Simulation summary

FrCl4F (C2/m) by r2SCAN+rVV10 -> effective mass of electrons in the [101] direction 0.24 m0, electron effective mass along [010] 19 m0